Q: What does GGA-PBEsol give for Fe1 Pt5 in Cmmm?
A: The volume is 14.6 Å³ per atom.

Q: What does SevenNet-0 (machine-learned potential) give for In2 Mg1 S3 Se1 in P1 (under uniaxial strain of +3.6% in the [100] direction, other dimensions fixed)?
A: The energy relative to the unstrained cell is 4.095 meV/atom and the uniaxial stress, positive in tension is 1.316 GPa.

Task: estimate the r2SCAN+D3(BJ) result for Ca3 S4 Sb2 Te2 in R-3m (ε_biax = -1.5% in the (0001) plane).
Answer: calculated smallest direct gap 1.491 eV

Task: estimate the r²SCAN result for wurtz-stannite Ag2CdSiS4 (ε_biax = -2.4% in the (010) plane).
Answer: energy relative to the unstrained cell 5.360 meV/atom and mean in-plane stress, positive in tension -1.559 GPa

Task: estimate the MACE-MPA-0 (machine-learned potential) result for Ba2 O6 Pb1 Sn1 in C2/m (-2% uniaxial strain parallel to [100]).
Answer: energy relative to the unstrained cell 3.205 meV/atom and uniaxial stress, positive in tension -3.322 GPa

Task: estimate the GGA-PBEsol result for Au1 Bi1 O1 Te1 in P4/nmm.
Answer: energy of formation -0.53 eV per atom

Q: What does HSE give for zinc-blende ZnSe in F-43m (+1.5% uniaxial strain along [110])?
A: The calculated smallest direct gap is 2.368 eV.
Experiment gives unstrained ZnSe (F-43m) a band gap of 2.8 eV (0 K).

Task: estimate the PET-OMat-S (machine-learned potential) result for Ni1 Si1 Zn2 in I-4m2.
Answer: volume 13.0 Å³ per atom